4H-silicon carbide, silicon–nitrogen complex (Si_C–Nᵢ), 4H structure, charge state +1, defect point group C1 by HSE06 at r2SCAN's lattice => mean distance from N to 3 Si neighbours (for the defect's N) 1.687 Å